We ran r²SCAN+rVV10 on P4/mmm SrNb4O6(001) on P63/mmc Mg(0001) and found that its work of separation per unit area is 0.981 J/m2, its minimum interfacial distance is 2.09 Å and its contact potential difference Φ(SrNb4O6) − Φ(Mg) is -0.926 eV. When C3FLa2NaO9 (space group P-6m2, No. 187) is calculated with DFT (r2SCAN), the bulk modulus K is 98 GPa. When a film of β-TeO3 (01-12) on cubic LiCl (100) is calculated with r²SCAN+rVV10 with HSE06 band edges, the valence band offset of TeO3 with respect to LiCl is -1.95 eV and the conduction band offset of TeO3 with respect to LiCl is -6.70 eV. We ran r²SCAN+rVV10 with HSE06 band edges on hexagonal MoP (0001) on top of monoclinic AlWO4 (20-1) (remark: this method failed a lab check: a barrier's change between two metals on one substrate) and found that its φBn is 0.326 eV and its φBp is 2.00 eV. When Au2Ca2Pb (space group P4/mbm, No. 127) is calculated with DFT (r2SCAN), the work of adhesion Wad on Al(111) (r2SCAN) is 1.17 J/m2, the r2SCAN interface energy with Al(111) is 0.43 J/m2 and the Wad/W_coh with Al(111) (r2SCAN) is 0.621. When P63/mmc Os(0001) on P21/c As2S3(010) is calculated with r²SCAN+rVV10 with HSE06 band edges (remark: this method failed a lab check: a barrier's change between two metals on one substrate), the φBn is 1.40 eV and the φBp is 1.31 eV. We ran r²SCAN+rVV10 with HSE06 band edges on a film of ilmenite-type CaSnO3 (01-12) on hexagonal MoTe2 (0001), fit 2 and found that its valence band offset of CaSnO3 with respect to MoTe2 is -2.06 eV and its conduction band offset of CaSnO3 with respect to MoTe2 is 1.54 eV. When cubic SrN2O6 (100) on tetragonal Cu2WS4 (001) is calculated with r²SCAN+rVV10, the work of separation per unit area is 0.172 J/m2, the minimum interfacial distance is 3.14 Å and the interfacial dipole energy is 0.106 eV.